Computed values

Ge(100)-(2×1), with one H on each dimer atom versus amorphous SiO2 with 4.1 OH per nm², initial uptake of methylsilane with no inhibitor, precursor at 10 Pa / transition-state theory on rev-vdW-DF2//r²SCAN+rVV10 (no better than guessing on published processes) (remark: this method missed its lab check on sticking probabilities; first steps on ideal surfaces, not a film's selectivity; one patch of a glass that a learned potential made; the slab has a lower form; this approach missed its lab check on selectivity) / log₁₀[r_uptake(H-terminated Ge)/r_uptake(SiO2)] at 400 °C: -1.8 / log₁₀[r_uptake(H-terminated Ge)/r_uptake(SiO2)] at 500 °C: -1.4 / log₁₀[r_uptake(H-terminated Ge)/r_uptake(SiO2)] at 600 °C: -1.1